Computed values

compound & space group & method & shear modulus of elasticity [GPa] & Young's modulus [GPa] \\
\hline
orthorhombic LaMgRu & Cmce, orthorhombic & r2SCAN & 24 & 62 \\
rhombohedral perovskite LaCrO₃ & - & r2SCAN & 89 & 232 \\
orthorhombic CsGdMgS₃ & Cmcm, orthorhombic & r2SCAN & 17 & 42 \\
beta-CdUO₄ & - & r2SCAN & 44 & 120 \\
tetragonal Ta₃Ge₂ & P4/mbm, tetragonal & r2SCAN & 97 & 251 \\
Ba3P14 & P21/c & r²SCAN+rVV10 & 15 & 38 \\
UPtSi & C2/m & r2SCAN & 58 & 151 \\
tetragonal Hf₅Zn₃ & P4/mmm, tetragonal & r2SCAN & 59 & 152 \\